Within Stillinger-Weber (force field), ordered Cd0.2Hg0.6Zn0.2S in R3m (at p = 1.5 GPa) is found to have a lowest q = 0 optical phonon frequency ν_opt (minus sign if imaginary) of 35.87 cm^-1.

Fr5HF4 in I4/m was studied in PET-MAD-S 1.6 (machine-learned potential) (remark: without LO-TO splitting), where its highest-frequency Γ mode without LO–TO splitting equals 317 cm^-1.

Within HSE, K2HfWO6 in Fm-3m is found to have a bulk modulus B0 of 191 GPa.

V3SnC2 in P6_3/mmc was studied in optB86b-vdW, where its density of states within about 0.4 eV of the Fermi energy equals 0.858 states/eV per atom.

InCu2Sn4 in R-3m (+2% (11-20) biaxial strain) was studied in r²SCAN (remark: without LO-TO splitting), where its highest-frequency Γ mode without LO–TO splitting equals 153 cm^-1.

Within LDA, MgZn4S4Te in P1 is found to have a directionally averaged hole effective mass (harmonic mean) of 0.376 m0 and a formation energy referenced to the I-4 phases of Zn5S4Te and Mg5S4Te of 12.45 meV/atom.

orthorhombic zinc silicon nitride in Pna2_1 (-0.5% (001) biaxial strain) was studied in GGA-PBEsol, where its lowest q = 0 optical phonon frequency ν_opt (minus sign if imaginary) equals 142.0 cm^-1, its relative permittivity εr (electronic contribution, averaged over directions) equals 5.191 and its directionally averaged long-wavelength refractive index equals 2.278. In the lab, ZnSiN2 (Pna21) shows a refractive index of 2.18 (film, at 676.4 nm, in the basal plane, TM guided mode, assumed to be n_y).

Ir2CuAgAl4 in C222 was studied in LDA, where its cell volume per atom equals 13.6 A^3/atom.

V2CGe in R3m was studied in SevenNet-0 (machine-learned potential), where its formation energy per atom equals -0.54 eV atom⁻¹.

Within HSE, Mg3Zn3S4Te2 in P3m1 is found to have a CBM effective mass of 0.21 m0.

A15 Mo3Sn in Pm-3n (-2% (001) biaxial strain) was studied in HSE, where its cell volume per atom equals 15.8 A^3/atom.

Within HSE, HfCu3S4 in P-43m is found to have a density of states within about 0.2 eV of the Fermi energy of 0.891 states/eV per atom.

V5Sn in Cmmm was studied in GGA-PBEsol, where its lowest q = 0 optical phonon frequency ν_opt (minus sign if imaginary) equals 126.2 cm^-1.

CaCoGeSi2 in I4mm was studied in PET-OMat-S (machine-learned potential), where its stiffness matrix element C44 equals 41.48 GPa, its polycrystalline Poisson's ratio ν (Hill average) equals 0.307, its polycrystalline longitudinal elastic wave velocity vl equals 5.681 km s⁻¹, its vt (polycrystal) equals 3.000 km s⁻¹ and its θD from elastic constants equals 390.6 K.

Within r²SCAN, ScTaN2O in Pmc2_1 is found to have a density of 7.434 g/cm³, a ⟨dNN⟩ of 2.003 Å, a lattice parameter a of 3.812 Å, a b-axis length of 5.566 Å, a c-axis lattice parameter of 5.683 Å and a mean Sc-site bond distance (CN = 6) of 2.309 Å.

Ti3NbZn2 in P4/mmm was studied in optB86b-vdW, where its density of states within about 0.2 eV of the Fermi energy equals 1.036 states/eV per atom.

Within TM, Y3Bi5O4 in C2 (same cell size and shape as Y3Sc5O4) is found to have a density of states within about 0.4 eV of the Fermi energy of 0.251 states/eV per atom.

CV2 in P-3m1 (uniaxially strained by +2.4% along [11-20]) was studied in r²SCAN, where its lowest q = 0 optical phonon frequency ν_opt (minus sign if imaginary) equals 241.3 cm^-1.

Within GGA-PBEsol, CaMg2CdO4 in Cmmm is found to have a cell volume per atom of 11.6 A^3/atom.

Within r2SCAN+SOC, W3V in Fm-3m is found to have a cell volume per atom of 15.2 A^3/atom.

Pd3Pt5B4 in Cm was studied in HSE, where its calculated energy gap equals 0.00 eV.

magnesium hexafluorotitanate in Fm-3m was studied in LDA (remark: doubtful), where its directionally averaged hole effective mass (harmonic mean) equals 3.021 m0.

Ba10SrLa in I4/mmm was studied in MACE-MPA-0 (machine-learned potential), where its shear modulus (VRH average) equals 5.55 GPa, its polycrystalline Young's modulus (Hill) equals 14.59 GPa, its stiffness matrix element C11 equals 23.26 GPa, its stiffness matrix element C12 equals 4.60 GPa, its stiffness matrix element C13 equals 11.66 GPa and its stiffness matrix element C33 equals 15.24 GPa.

WMoN in P4/nmm was studied in PET-MAD-S 1.6 (machine-learned potential), where its cell volume per atom equals 12.0 A^3/atom.